Calculated properties

polar o-phase (Pca21) HfO2 (011) film with 8 layers of metal ions and vacuum on both sides, 1×2 slab, polar c axis, OH⁻ and H⁺ adsorbed on the positive and negative faces respectively, 3 of each per 74 Å² cell
functional: r²SCAN+rVV10
remark: not checked against measurements; it may have no barrier to the lower form; sensitive to the arrangement of H; only metastable; the k-mesh can miss a band edge
ionization potential of the negatively polarized surface: 6.52 eV
χ (P⁺ surface): 2.34 eV
χ (P⁻ surface): 2.17 eV
calculated energy band gap (counting any surface states): 4.34 eV

bare GeO2(110) in the rutile structure, ordered monolayer of the phosphonic acid C10H6F17O3P (R-PO(OH)2 → RPO3H* + H*, R = 1H,1H,2H,2H-perfluorodecyl, H* on a surface anion)
functional: BEEF-vdW on rev-vdW-DF2 geometries
remark: this kind of calculation missed its lab check; sensitive to the slab's thickness; at one density or more, a proton has passed between the heads, so the equation gives their average form; at one density or more, protons moved, so the layer isn't quite the equation's product
molecular areal density of lowest energy per molecule (candidates 2.24, 2.8 and 3.74): 2.24 molecules/nm²